Calculated properties

[DFT-r2SCAN] MgRhPtGa [F-43m]: abs. cross section per particle volume (small sphere in water, 400–700 nm) = 19 μm²/μm³, abs. cross section per particle volume (small sphere in water, 700–1350 nm) = 7.0 μm²/μm³
[r2SCAN+rVV10] rock-salt plutonium monobismuthide: abs. cross section per particle volume (small sphere in water, 400–700 nm) = 13 μm²/μm³, abs. cross section per particle volume (small sphere in water, 700–1350 nm) = 5.5 μm²/μm³
[DFT-r2SCAN] Ta2FeCo9 [P4/mmm]: abs. cross section per particle volume (small sphere in water, 400–700 nm) = 8.9 μm²/μm³, abs. cross section per particle volume (small sphere in water, 700–1350 nm) = 2.9 μm²/μm³
[DFT-r2SCAN] Zr₄ZnAl [I422]: abs. cross section per particle volume (small sphere in water, 400–700 nm) = 15 μm²/μm³, abs. cross section per particle volume (small sphere in water, 700–1350 nm) = 4.3 μm²/μm³
[DFT-r2SCAN] Sc₂TaRu₃ [P4/mmm]: abs. cross section per particle volume (small sphere in water, 400–700 nm) = 11 μm²/μm³, abs. cross section per particle volume (small sphere in water, 700–1350 nm) = 5.4 μm²/μm³
[DFT-r2SCAN] Sc₂Rh₅BeB₂ [P4/mbm]: abs. cross section per particle volume (small sphere in water, 400–700 nm) = 13 μm²/μm³, abs. cross section per particle volume (small sphere in water, 700–1350 nm) = 5.5 μm²/μm³
[DFT-r2SCAN] YNi₄Zn [Cmmm]: abs. cross section per particle volume (small sphere in water, 400–700 nm) = 19 μm²/μm³, abs. cross section per particle volume (small sphere in water, 700–1350 nm) = 4.5 μm²/μm³
[DFT-r2SCAN] Sr2PtGeN [P21/m]: abs. cross section per particle volume (small sphere in water, 400–700 nm) = 22 μm²/μm³, abs. cross section per particle volume (small sphere in water, 700–1350 nm) = 9.3 μm²/μm³
[DFT-r2SCAN] Ba3Ni7Al2 [R-3m]: abs. cross section per particle volume (small sphere in water, 400–700 nm) = 23 μm²/μm³, abs. cross section per particle volume (small sphere in water, 700–1350 nm) = 6.2 μm²/μm³
[DFT-r2SCAN] CuGa₂Al [P2₁/m]: abs. cross section per particle volume (small sphere in water, 400–700 nm) = 6.6 μm²/μm³, abs. cross section per particle volume (small sphere in water, 700–1350 nm) = 2.6 μm²/μm³
[r2SCAN+rVV10] La₃Bi₂Se [P-3m1]: abs. cross section per particle volume (small sphere in water, 400–700 nm) = 11 μm²/μm³, abs. cross section per particle volume (small sphere in water, 700–1350 nm) = 5.7 μm²/μm³
[DFT-r2SCAN] Sr2Ca6Ni [Fm-3m]: abs. cross section per particle volume (small sphere in water, 400–700 nm) = 62 μm²/μm³, abs. cross section per particle volume (small sphere in water, 700–1350 nm) = 7.5 μm²/μm³
[DFT-r2SCAN] YPtSi₂ [Immm]: abs. cross section per particle volume (small sphere in water, 400–700 nm) = 12 μm²/μm³, abs. cross section per particle volume (small sphere in water, 700–1350 nm) = 6.3 μm²/μm³
[DFT-r2SCAN] YMg₇ [P-6m2]: abs. cross section per particle volume (small sphere in water, 400–700 nm) = 17 μm²/μm³, abs. cross section per particle volume (small sphere in water, 700–1350 nm) = 2.5 μm²/μm³
[DFT-r2SCAN] Y₂TiRh₄As₃ [P-4m2]: abs. cross section per particle volume (small sphere in water, 400–700 nm) = 12 μm²/μm³, abs. cross section per particle volume (small sphere in water, 700–1350 nm) = 4.8 μm²/μm³
[DFT-r2SCAN] Ba₂ScPt₇As₃ [I-4m2]: abs. cross section per particle volume (small sphere in water, 400–700 nm) = 17 μm²/μm³, abs. cross section per particle volume (small sphere in water, 700–1350 nm) = 5.0 μm²/μm³
[DFT-r2SCAN] WRuP [Pnma]: abs. cross section per particle volume (small sphere in water, 400–700 nm) = 9.2 μm²/μm³, abs. cross section per particle volume (small sphere in water, 700–1350 nm) = 3.3 μm²/μm³
[DFT-r2SCAN] C15b ZrNi₅: abs. cross section per particle volume (small sphere in water, 400–700 nm) = 15 μm²/μm³, abs. cross section per particle volume (small sphere in water, 700–1350 nm) = 3.4 μm²/μm³
[DFT-r2SCAN] HfNbRh₆ [P-6m2]: abs. cross section per particle volume (small sphere in water, 400–700 nm) = 7.4 μm²/μm³, abs. cross section per particle volume (small sphere in water, 700–1350 nm) = 3.9 μm²/μm³
[DFT-r2SCAN] D022-scandium trialuminide [I4/mmm]: abs. cross section per particle volume (small sphere in water, 400–700 nm) = 10 μm²/μm³, abs. cross section per particle volume (small sphere in water, 700–1350 nm) = 7.0 μm²/μm³
[DFT-r2SCAN] Mg2Ag3Zn [Cmmm]: abs. cross section per particle volume (small sphere in water, 400–700 nm) = 16 μm²/μm³, abs. cross section per particle volume (small sphere in water, 700–1350 nm) = 1.8 μm²/μm³
[DFT-r2SCAN] Ca4Pd7Au6 [Im-3m]: abs. cross section per particle volume (small sphere in water, 400–700 nm) = 19 μm²/μm³, abs. cross section per particle volume (small sphere in water, 700–1350 nm) = 7.9 μm²/μm³
[DFT-r2SCAN] CuAg6Zn5 [Immm]: abs. cross section per particle volume (small sphere in water, 400–700 nm) = 22 μm²/μm³, abs. cross section per particle volume (small sphere in water, 700–1350 nm) = 0.61 μm²/μm³
[DFT-r2SCAN] Th₂PtP₂ [P6₃/mmc]: abs. cross section per particle volume (small sphere in water, 400–700 nm) = 16 μm²/μm³, abs. cross section per particle volume (small sphere in water, 700–1350 nm) = 5.4 μm²/μm³